DFT results

Crystal	Symmetry	Theory	Formation enthalpy [eV/atom]
LuHfSbO6	P321	r2SCANh	-2.98
TlCuHfTe3	Cmcm	r2SCAN+rVV10	-0.62
Rb5Tl2In2I9	P-6m2	r²SCAN	-1.23
NbTeSeBr2	C2/m	r2SCAN+rVV10	-0.80
MgGaSe2Br	P63mc	r2SCAN+rVV10	-1.15
CsBaInTe3	Cmcm	GGA-PBE	-1.08
Na3NbS4	I-43m	GGA-PBE	-1.10
CaScSi	I4/mmm	r²SCAN	-0.58
CsFe3F10	P4/mmm	r2SCAN+U	-2.72
Na2SrCu2As2	P63/mmc	r²SCAN	-0.60
LaHfF7	P21/m	r²SCAN	-4.26
KNaCd2Bi2	Amm2	r²SCAN	-0.34